Computed values

[HSE06 hybrid DFT] zinc-blende ZnS (F4̄3m), sulfur on the zinc site, in its lowest form at each charge (remark: not checked against measurements): lowest principal value of the elastic dipole (positive if it expands the crystal) (charge +1, Fermi level at the valence band top) = 2.3 eV, middle principal value of the elastic dipole (positive if it expands the crystal) (charge +1, Fermi level at the valence band top) = 9.7 eV, highest principal value of the elastic dipole (positive if it expands the crystal) (charge +1, Fermi level at the valence band top) = 10.9 eV
[B2GP-PLYP-D3(BJ)//ωB97X-D3(BJ)] the gas-phase dissociative ionization e⁻ + NbO(OH)(OiPr)2 → NbO(OH)(OiPr) + OiPr⁺ (rearranged) + 2 e⁻ (remark: not checked against measurements): thermochemical threshold energy at 0 K = 10.46 eV
[r2SCAN meta-GGA] H_O (one H on an O site) in amorphous In-Ga-Sn oxide with In:Ga:Sn = 1:1:1 (remark: a learned potential made the glass; not checked against measurements; the RPA puts such levels lower in energy; some of its traps are shallow in r2SCAN, and may ionise in a larger cell; at some sites another trap is over 1 eV lower): standard deviation over sites of the transition level (+1/-1) = 0.23 eV, standard deviation over sites of the transition level (+1/-1, after any downhill hop at each charge) = 0.32 eV
[PBEsol + harmonic transition-state theory on rescaled r2SCAN geometries and vibrations] ditantalum nitride (P3̄1m), migration of the boron interstitial, at rest B takes a site of N and pushes that atom out, in the fastest direction, within the (001) plane (remark: not checked against measurements; the lowest interstitial has a host atom off its site, which may take a high barrier to reach; in the undisturbed crystal it would dissolve less, bind to vacancies more strongly and perhaps move faster; reaching this path from the most stable site may cost more): log10 of the diffusivity in m²/s (100 °C) = -46.5, log10 of the diffusivity in m²/s (400 °C) = -28.8, log10 of the diffusivity in m²/s (800 °C) = -20.6, activation energy of diffusion (Arrhenius slope at 400 °C) = 2.94 eV, log10 of the diffusion prefactor D0 in m²/s (400 °C) = -6.8
[HSE06 + one-dimensional multiphonon theory] IGZO (P2/m), defect pair of lithium incorporated on the zinc sublattice and silicon incorporated on the gallium sublattice, with its cations ordered, net spin 1 μB at charge +1 and 0 μB at charge 0 (remark: other routes probably dominate; such values missed their lab check badly, and real capture can be far faster): direct multiphonon capture cross-section at 300 K (electron capture at charge +1) = 7.1e-20 cm², direct multiphonon capture cross-section at 150 K (electron capture at charge +1) = 9.2e-21 cm², direct multiphonon capture cross-section at 450 K (electron capture at charge +1) = 3.9e-19 cm², direct multiphonon capture coefficient at 300 K (electron capture at charge +1) = 1.6e-12 cm³/s, activation energy of the capture cross-section near 300 K (electron capture at charge +1) = 0.10 eV
[HSE06 hybrid DFT] Al-site Ga near the a-Al₂O₃/a-InGa₃Zn₂O₈ interface, 2.0 Å into the amorphous Al2O3 from interface 2, at a site bonded to 4 O (remark: one site in one model; shallow levels aren't counted): stable charge with the Fermi level at the VBM of amorphous InGa3Zn2O8 = 1 e, stable charge with the Fermi level at the CBM of amorphous InGa3Zn2O8 = 0.00 e
[HSE06 on r2SCAN+rVV10 geometries] GaInS₂Se monolayer of the α-In₂Se₃ structure type, stacked S-Ga-Se-In-S upward from the bottom, the polar form is the one with its fourfold metal below, uniform polarization reversal at fixed lattice (remark: not checked against measurements; not at this method's own saddle): switching barrier (from the polar form) = 391.86 meV per 5-atom cell
[PBE0-D3(BJ)/SMD//B3LYP-D4 with 12 explicit outer waters] the aqueous equilibrium [Sn(H2O)5]²⁺ + C2H8N2 ⇌ [Sn(C2H9N2)(OH)(H2O)2]²⁺ + 2 H2O, ligand, in any protonation state: ethylenediamine (remark: the same calculation in ωB97M-V/SMD missed its lab check; the method's mean absolute error on like measurements is 3.3 log units; a structure keeps a stray imaginary mode): log10 of the binding constant at 25 °C = 9.1
[r2SCAN on r2SCAN+rVV10 geometries] pristine β-Si₃N₄(0001), surface N atom (bonded to 2 Si, and to C of the adsorbate; 0.2 Å below the adsorbate-free surface's top heavy atom) beside intact adsorbed HCOOH, coverage 0.67 per nm² (remark: the surface is metastable, as it has a lower form; at best metastable, as a reacted form is lower): Bader charge of N (ground state) = -1.92 e, Bader charge of N (with the core hole, counting its charge) = -1.52 e
[ωB97M-V//r2SCAN+rVV10] CuCl(110), reaction Cu(CF3COO)* → Cu vacancy + Cu(CF3COO)(g) at a top Cu atom (originally bonded to 3 Cl), 1.60 nm² cell (remark: not checked against measurements; the whole slab distorted, so it may not be the real surface): desorption energy of the etch product = 2.42 eV
[LAK on r2SCAN geometries] amorphous indium-gallium oxide (1:2 In:Ga), O atom (bonded to 3 Ga; 3.56 Å from the defect) at interstitial H (charge -1; as H on metal; nearest metals Ga at 1.5 Å, Ga at 2.8 Å, Ga at 3.0 Å, Ga at 3.3 Å and In at 3.4 Å) (remark: such values missed their lab check; a learned potential made the glass; usually not the lowest form at this charge): quadrupole coupling C_Q of ¹⁷O = 5.62 MHz
[r2SCAN ΔSCF on HSE06 geometries] all-amorphous Al₂O₃-on-In₃GaZn₂O₈ stack, added S atom (bonded to 2 O at 1.64 to 1.66 Å with an angle of 98°; 1.3 Å into the amorphous In3GaZn2O8 from the interface) at an O vacancy with added S (charge +4; 1.3 Å into the amorphous In3GaZn2O8 from the interface) in a stack (remark: atoms' shifts narrowly missed their lab check; one small model of the interface; includes a wider rearrangement of the stack; atoms move off their sites; the passivant doesn't stay bonded at the defect): core-level S 2p3/2 binding energy (from the valence band maximum of amorphous In3GaZn2O8, calibrated to one measured line) = 164.18 eV